formula	system	functional	remark	result
gaseous NbF5(NHMe2)⁻	doublet, anion of: (dimethylamine)pentafluoroniobium	ωB97X-D3(BJ)	-	energy of zero-point vibrations 2.870 eV
the product complex of the gas-phase ligand exchange Ga(C2H5)(CH3)2 + Zn(C2H5)2 → Ga(C2H5)2(CH3) + Zn(C2H5)(CH3)	singlet	PBE0-D3(BJ)//ωB97X-D3(BJ)	not checked against measurements	relative enthalpy at 298 K (vs. separated reactants) -33.0 kJ mol⁻¹